First-principles data

tetragonal SnZr2CGe2 (I-4m2) (-3% biaxial strain in the (001) plane) was studied in PBEsol, where its N(E) within ~0.2 eV of E_F equals 0.477 states/eV per atom and its average in-plane stress (σ_xx + σ_yy)/2 (tensile > 0) equals -1.674 GPa. Within PBEsol, NaLaW2O8 (I-4) is found to have a calculated VBM–CBM gap of 4.04 eV. Experimentally, NaLaW2O8 (I41/a) has an optical gap of 4.07 eV (powder, UV absorption spectroscopy). tetragonal lead iron tantalum oxide (Pb2FeTaO6) (P4/mmm) (on the lattice of Ba2FeTaO6) was studied in WC, where its magnetic moment per atom equals 0.43 μB/atom. monoclinic CoSb2 (P21/c) (-2.4% uniaxial strain along [100]) was studied in LDA, where its N(E) within ~0.4 eV of E_F equals 0.268 states/eV per atom.